Relaxed structures from a DFT study of the gas-phase protolysis Mo(NH2)3Cl2 + NH3 → Mo(NH2)4Cl + HCl

They can include metastable forms and fragments. Learned potentials proposed many of the starting structures.

A free molecule (1 Cl, 8 H, 1 Mo and 4 N atoms, doublet), relaxed in ωB97X-D3(BJ):
14
pbc="F F F"
Mo 0.15 -0.079 -0.153
Cl 2.097 -0.703 -1.417
N -0.368 0.961 -1.695
H -0.963 1.775 -1.649
H 0.154 0.899 -2.557
N -1.345 0.46 0.924
H -2.316 0.306 0.674
H -1.287 0.937 1.816
N -0.284 -1.96 -0.123
H 0.258 -2.622 -0.66
H -0.846 -2.396 0.593
N 1.338 0.667 1.17
H 2.34 0.63 1.046
H 1.072 1.125 2.03

The reactants' complex (2 Cl, 9 H, 1 Mo and 4 N atoms, doublet), relaxed in ωB97X-D3(BJ):
16
pbc="F F F"
Mo -0.05 -0.341 -0.201
Cl -1.616 1.014 -1.324
Cl 1.606 -0.943 1.359
N -0.251 -1.967 -1.143
H -0.907 -2.686 -0.873
H 0.291 -2.203 -1.963
N -1.419 -0.728 1.154
H -1.216 -1.112 2.07
H -2.373 -0.393 1.103
N 1.354 0.391 -1.364
H 2.345 0.327 -1.164
H 1.177 1.043 -2.119
N 0.234 1.679 0.985
H -0.13 1.581 1.926
H 1.219 1.909 1.04
H -0.264 2.427 0.513

An intermediate (2 Cl, 9 H, 1 Mo and 4 N atoms, doublet), relaxed in ωB97X-D3(BJ):
16
pbc="F F F"
Mo 0.485 -0.3 -0.32
Cl -2.277 1.684 1.13
Cl 1.828 -2.092 0.299
N -1.271 -0.487 -0.926
H -1.972 0.057 -0.391
H -1.584 -0.881 -1.802
N 0.754 1.44 0.296
H 1.516 2.066 0.07
H -0.071 1.869 0.751
N 1.407 -0.219 -1.996
H 2.156 -0.861 -2.227
H 1.23 0.432 -2.752
N -0.431 -0.65 1.731
H -1.175 0.069 1.845
H 0.249 -0.553 2.478
H -0.843 -1.574 1.815
